First-principles data

Task: estimate the CCSD(T)//ωB97X-D3(BJ) result for the electron-induced cleavage of a free MoBr<sub>2</sub>(CO)<sub>2</sub> molecule into neutral MoBr<sub>2</sub>(CO), the CO⁺ fragment ion and 2 outgoing electrons (remark: not checked against measurements).
Answer: thermochemical threshold at 0 K 15.71 eV

Task: estimate the r2SCAN-D4//ωB97X-D3(BJ) result for the gas-phase dipolar dissociation e⁻ + Ir(CO)<sub>3</sub>(NO) → Ir(CO)<sub>3</sub>⁻ + NO⁺ + e⁻ (remark: not checked against measurements).
Answer: thermochemical threshold at 0 K 9.25 eV

Q: What does PBE0-D3(BJ)//ωB97X-D3(BJ) give for the gas-phase dissociative electron attachment e⁻ + PtCp(OH) → PtCp + OH⁻ (remark: not checked against measurements)?
A: The thermochemical threshold at 0 K is 2.11 eV.

Task: estimate the ωB97M-V//ωB97X-D3(BJ) result for gas-phase negative ion formation via e⁻ + AsFCl<sub>2</sub> → AsFCl + Cl⁻ (remark: not checked against measurements).
Answer: thermochemical threshold at 0 K -0.28 eV

Task: estimate the r2SCAN-D4//ωB97X-D3(BJ) result for the gas-phase dissociative ionization e⁻ + BCl3(PMe3) → BCl3⁺ + PMe3 + 2 e⁻ (remark: not checked against measurements).
Answer: thermochemical threshold at 0 K 12.44 eV

Q: What does PBE0-D3(BJ)//ωB97X-D3(BJ) give for dissociative electron capture by gaseous OsF<sub>4</sub> to give OsF<sub>3</sub>⁻ and atomic fluorine (remark: not checked against measurements; a ground state's spin is unsure)?
A: The thermochemical threshold at 0 K is 1.78 eV.

Q: What does B2GP-PLYP-D3(BJ)//ωB97X-D3(BJ) give for the gas-phase DI process e⁻ + CF3OCHF2 → CHF2O⁺ + CF3 + 2e⁻ accompanied by isomerization of the fragment ion (parent molecule: difluoromethyl trifluoromethyl ether) (remark: this method's mean absolute error is over its lab check's limit)?
A: The thermochemical threshold at 0 K is 11.70 eV.

Q: What does ωB97M-V//ωB97X-D3(BJ) give for the gas-phase DEA pathway from AlCl(NH2)2 to the fragment anion NH2⁻ and its neutral counterpart AlCl(NH2) (remark: not checked against measurements)?
A: The thermochemical threshold at 0 K is 3.99 eV.

Q: What does r2SCAN-D4//ωB97X-D3(BJ) give for the gas-phase dissociative ionization e⁻ + PH2(iPr) → PH2⁺ + iPr + 2 e⁻ (remark: not checked against measurements)?
A: The thermochemical threshold at 0 K is 12.66 eV.

Task: estimate the CCSD(T)//ωB97X-D3(BJ) result for the gas-phase dissociative electron attachment e⁻ + VMe3 → VMe2⁻ + CH3 (remark: not checked against measurements).
Answer: thermochemical threshold at 0 K 1.71 eV

Q: What does r2SCAN-D4//ωB97X-D3(BJ) give for dissociative electron capture by gaseous NbFCl<sub>2</sub> to give NbFCl⁻ and atomic chlorine (remark: not checked against measurements; a ground state's spin is unsure)?
A: The thermochemical threshold at 0 K is 3.67 eV.

Task: estimate the PBE0-D3(BJ)//ωB97X-D3(BJ) result for the ion-pair dissociation channel e⁻ + B<sub>2</sub>Br<sub>4</sub> → BBr<sub>2</sub>⁻ + BBr<sub>2</sub>⁺ + e⁻ (gas phase) (parent molecule: diboron tetrabromide) (remark: not checked against measurements).
Answer: thermochemical threshold at 0 K 9.97 eV

Task: estimate the B2GP-PLYP-D3(BJ)//ωB97X-D3(BJ) result for GaF⁺ formation from gas-phase GaFI (e⁻ + GaFI → GaF⁺ + I + 2e⁻) (remark: not checked against measurements).
Answer: thermochemical threshold at 0 K 11.32 eV

Q: What does CCSD(T)//ωB97X-D3(BJ) give for the gas-phase dissociative electron attachment e⁻ + SiF(NHMe) → SiF + NHMe⁻ (remark: not checked against measurements)?
A: The thermochemical threshold at 0 K is 3.99 eV.

Task: estimate the CCSD(T)//ωB97X-D3(BJ) result for the gas-phase EI fragmentation Lu(OH) + e⁻ → [OH]⁺ + Lu + 2e⁻ (remark: not checked against measurements; an atom's spin-orbit lowering may be too small).
Answer: thermochemical threshold at 0 K 18.98 eV

Q: What does r2SCAN-D4//ωB97X-D3(BJ) give for BaCl⁺ formation from gas-phase BaCl<sub>2</sub> (e⁻ + BaCl<sub>2</sub> → BaCl⁺ + Cl + 2e⁻) (remark: not checked against measurements)?
A: The thermochemical threshold at 0 K is 9.94 eV.

Q: What does PBE0-D3(BJ)//ωB97X-D3(BJ) give for the gas-phase ion-pair formation e⁻ + SnMe3(SiMe3) → SnMe2(SiMe3)⁺ + CH3⁻ + e⁻ (remark: not checked against measurements)?
A: The thermochemical threshold at 0 K is 8.81 eV.

Task: estimate the PBE0-D3(BJ)//ωB97X-D3(BJ) result for the gas-phase dissociative ionization e⁻ + GeMeF3 → GeMeF2 + F⁺ + 2 e⁻ (remark: not checked against measurements).
Answer: thermochemical threshold at 0 K 22.78 eV

Q: What does CCSD(T)//ωB97X-D3(BJ) give for the gas-phase dissociative electron attachment e⁻ + WSCl3 → WCl3 + S⁻ (remark: not checked against measurements; some of this molecule's thresholds have a large triples correction)?
A: The thermochemical threshold at 0 K is 2.92 eV.

Q: What does B2GP-PLYP-D3(BJ)//ωB97X-D3(BJ) give for the gas-phase dissociative electron attachment e⁻ + Hf(iPr)(OMe)3 → Hf(iPr)(OMe)2 + OCH3⁻ (remark: not checked against measurements)?
A: The thermochemical threshold at 0 K is 3.99 eV.

Task: estimate the r2SCAN-D4//ωB97X-D3(BJ) result for the gas-phase dissociative electron attachment e⁻ + SnH2(tBu) → SnH(tBu) + H⁻ (remark: not checked against measurements).
Answer: thermochemical threshold at 0 K 1.50 eV

Q: What does PBE0-D3(BJ)//ωB97X-D3(BJ) give for the ionizing electron–RhH(PF<sub>3</sub>)<sub>2</sub> collision in the gas phase that yields the RhH(PF<sub>3</sub>) cation, a neutral PF<sub>3</sub> fragment and 2 free electrons (remark: not checked against measurements)?
A: The thermochemical threshold at 0 K is 9.49 eV.

Q: What does B2GP-PLYP-D3(BJ)//ωB97X-D3(BJ) give for the gas-phase ion-pair formation e⁻ + W(tBu)F5 → WF5⁻ + tBu⁺ + e⁻ (remark: not checked against measurements)?
A: The thermochemical threshold at 0 K is 6.32 eV.

Task: estimate the r2SCAN-D4//ωB97X-D3(BJ) result for the gas-phase dissociative ionization e⁻ + Re(O)Me → ReMe⁺ + O + 2 e⁻ (remark: not checked against measurements; includes a large, rough spin-orbit shift).
Answer: thermochemical threshold at 0 K 13.76 eV